DFT results

Within MACE-MPA-0 (machine-learned potential), Co3Pd (Pmmm) (remark: without LO-TO splitting) is found to have a highest phonon wavenumber at q = 0 (without LO–TO splitting) of 218 cm^-1.

The (10-10) surface of h-ZrRuP (P-62m) (5.6-Å-thick slab) was studied in PBE, where its electronic density of states near the Fermi level (within about 0.2 eV) equals 0.820 states/eV per atom.

Within PBEsol, the (111) surface of Si (H-capped slab of thickness 15.8 Å) is found to have an EA of 3.9 eV.

Y2Al3GaN6 (P1) was studied in PBEsol, where its crystal density equals 4.552 g/cm3, its average nearest-neighbor distance equals 1.952 Å, its a-axis length equals 5.134 Å, its b lattice parameter equals 5.776 Å, its c equals 5.838 Å and its mean nearest-neighbour (NN) distance of aluminum for a coordination number of 4 equals 1.895 Å.

Within PBEsol, a substitutional Pb impurity at the Sb site in cubic Ti3Sb (substitution level 1/8) is found to have an electronic density of states near the Fermi level (within about 0.4 eV) of 1.464 states/eV per atom.

Within r2SCAN+rVV10, TiAsCl (P3m1) (remark: without LO-TO splitting) is found to have a highest phonon wavenumber at q = 0 (without LO–TO splitting) of 328 cm^-1.

BaFe2P2O8 (P-1) was studied in vdW-DF-C09 (remark: doubtful: it includes the strain energy of another functional's geometry), where its formation energy from the elements equals -2.2 eV atom⁻¹.

GaPN2O (Cm) was studied in PBEsol, where its formation energy from the elements equals -0.9 eV atom⁻¹.

Within PW91, a film, in (110) orientation, of Cs2PtBr6 (~8 Å thick, indexed on the ordered crystal's axes, outermost Br replaced by I) is found to have an EA of 4.8 eV.

Within PBE, a sheet of 3R-MoSSe (R3m) (1 layer) (remark: doubtful) is found to have an ionisation energy of 5.2 eV.

Within PBE, a neutral B interstitial in Fe (I4/mmm) (32-atom cell) is found to have an electronic density of states near the Fermi level (within about 0.4 eV) of 1.234 states/eV per atom, a spin polarisation of the electronic states near the Fermi level of 2.23 %, a net spin magnetic moment per cell of 2.274 μB and a largest single-site spin moment (m_max) of 1.828 μB.

Within r2SCAN, PbSi2CGe2 (Cm) is found to have a mean nearest-neighbour (NN) distance of lead for a coordination number of 2 of 2.463 Å.